## orthorhombic Cd2FeHgTe4 in Pmm2, +1.5% uniaxial strain along [010]
HISS results
net magnetization: 0.00 μB per atom

## tetragonal EuCuSF in P4/nmm
ωB97X results
maximum site-projected spin moment: 6.730 Bohr magnetons

## monoclinic C14H8Se2 in P2_1/c
r2SCAN+rVV10 results
directional harmonic mean hole mass ⟨1/mh*⟩⁻¹: 3.383 mₑ

## TaSSe, sheet, +2% uniaxial strain along a shortest lattice vector
PBEsol results
remark: without LO-TO splitting
ω_max(Γ): 360 cm^-1

## rhombohedral ZnIn4P4Se in R3m, +2.4% biaxial strain in the (0001) plane
r2SCAN results
calculated lowest direct band-gap energy E_dir: 0.833 eV

## orthorhombic BaNa2GeSSe3 in Cmc2_1
HSE06 results
density ρ: 4.015 g/cm3
mean nearest-neighbour distance: 2.522 Å
cell parameter a: 10.86 Å
lattice parameter b: 9.964 Å
c: 8.025 Å

## trigonal SiP2O6F2 in P-3, -1.5% biaxial strain in the (0001) plane
HSE06+D3 results
strain along the (0001) plane normal: 2.006 %

## monoclinic Ba3Pd2P4 in C2/m
r2SCAN results
ΔHf: -1.07 eV atom⁻¹